* ReHCl<sub>6</sub> (P-1, #2): r2SCAN+rVV10 shortest H–Cl bond length 1.56 Å, shortest Re–Cl bond length 2.28 Å
* Al<sub>4</sub>InRhY (P4/mmm, #123): DFT (r2SCAN) shortest Rh–Al bond length 2.54 Å, shortest In–Al bond length 3.07 Å, shortest Y–Al bond length 3.07 Å
* VZr<sub>2</sub>Ge<sub>2</sub> (P4/mbm, #127): DFT (r2SCAN) shortest Ge–Ge bond length 2.58 Å, shortest V–Ge bond length 2.66 Å, shortest Zr–Ge bond length 2.69 Å
* Mo<sub>5</sub>B<sub>2</sub>As (I4/mcm, #140): DFT (r2SCAN) shortest B–B bond length 2.10 Å, shortest Mo–B bond length 2.31 Å, shortest Mo–As bond length 2.60 Å
* Ni<sub>2</sub>La<sub>3</sub>BaO<sub>8</sub> (Amm2, #38): r2SCAN+U shortest Ni–O bond length 1.89 Å, shortest La–O bond length 2.33 Å, shortest Ba–O bond length 2.55 Å
* Be2I3Cl (Cm): r2SCAN+rVV10 shortest Be–Cl bond length 2.03 Å, shortest Be–I bond length 2.42 Å
* GaK<sub>2</sub>AsI<sub>6</sub> (R3, #146): r2SCAN+rVV10 shortest As–I bond length 2.84 Å, shortest Ga–I bond length 2.98 Å, shortest K–I bond length 3.54 Å
* PtNi<sub>2</sub>Ge (P4/mmm, #123): DFT (r2SCAN) shortest Ni–Ge bond length 2.60 Å, shortest Ni–Pt bond length 2.60 Å
* strontium zinc oxysulfide (Cmc2<sub>1</sub>, #36): DFT (r2SCAN) shortest Zn–O bond length 1.92 Å, shortest Sr–O bond length 2.41 Å, shortest Zn–S bond length 2.41 Å
* Y4Fe4Al (C2/m): DFT (r2SCAN) shortest Fe–Fe bond length 2.33 Å, shortest Fe–Al bond length 2.53 Å, shortest Y–Fe bond length 2.96 Å
* Rh<sub>3</sub>Fe<sub>2</sub>Mg (P4/mmm, #123): DFT (r2SCAN) shortest Fe–Rh bond length 2.55 Å, shortest Mg–Rh bond length 2.71 Å
* Tl2BaP4O12 (I-4): DFT (r2SCAN) shortest P–O bond length 1.48 Å, shortest Ba–O bond length 2.67 Å, shortest Tl–O bond length 2.91 Å
* D03 CoFe<sub>3</sub> (Fm-3m, #225): DFT (r2SCAN) shortest Fe–Co bond length 2.46 Å, shortest Fe–Fe bond length 2.46 Å
* FeRbSbF<sub>6</sub> (P1, #1): r2SCAN+U shortest Fe–F bond length 1.91 Å, shortest Sb–F bond length 2.01 Å, shortest Rb–F bond length 2.78 Å
* Y2Ag4Zn3 (Fmmm): DFT (r2SCAN) shortest Zn–Zn bond length 2.61 Å, shortest Ag–Ag bond length 2.73 Å, shortest Y–Ag bond length 3.05 Å
* Nb2FeAu (P4/mmm): DFT (r2SCAN) shortest Nb–Fe bond length 2.64 Å, shortest Au–Au bond length 2.91 Å
* IrNi<sub>2</sub>Mo (I-4m2, #119): DFT (r2SCAN) shortest Mo–Ni bond length 2.60 Å, shortest Ni–Ir bond length 2.60 Å
* C16H32N8O4PtS4 (P-1): r2SCAN+rVV10 shortest N–H bond length 1.02 Å, shortest H–C bond length 1.09 Å, shortest C–O bond length 1.25 Å, shortest N–C bond length 1.33 Å, shortest C–S bond length 1.72 Å, shortest Pt–S bond length 2.32 Å
* Rh<sub>2</sub>RuNiLa<sub>8</sub> (P2/m, #10): DFT (r2SCAN) shortest La–Ru bond length 2.80 Å, shortest La–Ni bond length 2.81 Å, shortest La–Rh bond length 2.83 Å
* MnBa<sub>3</sub>Sb<sub>2</sub>O<sub>9</sub> (P-3m1, #164): r2SCAN+U shortest Sb–O bond length 1.95 Å, shortest Mn–O bond length 2.16 Å, shortest Ba–O bond length 2.88 Å
* CuSrAs<sub>2</sub> (I4/mmm, #139): DFT (r2SCAN) shortest Cu–As bond length 2.45 Å, shortest As–As bond length 2.78 Å, shortest Sr–As bond length 3.16 Å
* Au<sub>6</sub>AgCu (P4/mmm, #123): DFT (r2SCAN) shortest Au–Au bond length 2.81 Å, shortest Cu–Au bond length 2.81 Å, shortest Ag–Au bond length 2.90 Å
* Ruddlesden–Popper K3Cd2F7 (I4/mmm): DFT (r2SCAN) shortest Cd–F bond length 2.18 Å, shortest K–F bond length 2.53 Å
* V<sub>2</sub>InK<sub>3</sub>O<sub>8</sub> (P-3m1, #164): DFT (r2SCAN) shortest V–O bond length 1.64 Å, shortest In–O bond length 2.15 Å, shortest K–O bond length 2.56 Å